Calculated properties

compound; symmetry; system; theory; remark; result
RbTmO2; R-3m; (11-20) surface, 3.4 Å film; mBEEF; doubtful: it includes the strain energy of another functional's geometry; surface energy 0.65 J/m2
Ba2SrReO6; R-3; -; r²SCAN+rVV10; -; "calculated widest gap near the Fermi level 2.110 eV; calculated gap between filled and empty levels 0.150 eV"